Compound & Space group & Functional & Result \\
\hline
E-phase TiNiSi & - & LDA & N(E) within ~0.4 eV of E$_F$ 0.502 states/eV per atom \\
VCr5Si2 & P-4m2 & SevenNet-0 (machine-learned potential) & bulk modulus K 217 GPa \\